Calculated properties

[DFT-PBEsol] epitaxial Cu strained to the in-plane lattice of Ir(111) (remark: the same calculation in r2SCAN+rVV10 missed its lab check on wetting): energy per atom to add ML 1, referenced to strain-free bulk metal (negative if wetting) = -0.17 eV, layer-resolved formation energy per atom, ML 2, relative to unstrained bulk metal = 0.01 eV, layer-resolved formation energy per atom, ML 3, relative to unstrained bulk metal = 0.07 eV, difference in surface energy between the 1 ML-covered and clean substrate, film atoms referenced to the bulk metal = -0.44 J m⁻², Eb per atom at 1 ML vs. free atoms (positive = bound) = 4.25 eV, energy change per atom on swapping the first monolayer with the substrate's outermost layer = 0.37 eV
[rev-vdW-DF2] epitaxial Ni strained to the in-plane lattice of Ir(111) (remark: the same calculation in r2SCAN+rVV10 missed its lab check on wetting): energy per atom to add ML 1, referenced to strain-free bulk metal (negative if wetting) = 0.03 eV, layer-resolved formation energy per atom, ML 2, relative to unstrained bulk metal = 0.13 eV, layer-resolved formation energy per atom, ML 3, relative to unstrained bulk metal = 0.22 eV, difference in surface energy between the 1 ML-covered and clean substrate, film atoms referenced to the bulk metal = 0.06 J m⁻², energy change per atom on swapping the first monolayer with the substrate's outermost layer = 0.00 eV